Simulation summary

HSE06 gives Cd substituting for Al (site 2 of 4) in ScHf3Al8 in Cm (site fraction 1/24) a substitution energy of 0.89 eV. HSE06 gives Ge substituting for Si in tetragonal silicon disulfide (site fraction 1/16) a substitution energy of 0.98 eV. HSE06+D3(BJ) predicts that Cl substituting for S (site 1 of 2) in SnPt3S4Se4 in P-3m1 (1 in 16) (remark: doubtful: it includes the strain energy of another functional's geometry) has a substitution energy of 1.12 eV. MS-B86bl predicts that Sn substituting for In (next to 2 In and 10 Sr) in Sr7In3O2 in P2/m (site fraction 1/6) (remark: doubtful: it includes the strain energy of another functional's geometry) has a substitution energy of -0.49 eV. r2SCAN+D4 gives Al substituting for Si in Cd4SiSe6 in Cc (site fraction 1/4) (remark: doubtful: it includes the strain energy of another functional's geometry) a substitution energy of 0.31 eV. r²SCAN gives Sr substituting for Ca in calcium disilicide (CaSi2) in I4_1/amd (site fraction 1/18) a substitution energy of 0.05 eV. GGA-PBEsol predicts that Ge substituting for Se in rock-salt magnesium selenide (site fraction 1/27) (remark: doubtful) has a substitution energy of 4.25 eV. r2SCAN+rVV10 predicts that Au substituting for Pb in rock-salt lead sulfide (site fraction 1/16) (remark: doubtful) has a substitution energy of 2.08 eV.